optPBE-vdW gives InGaTe$_{2}$I$_{2}$ (space group P1) an energy of mixing from InTeI and GaTeI in the C2/m structure of 8.231 meV/atom.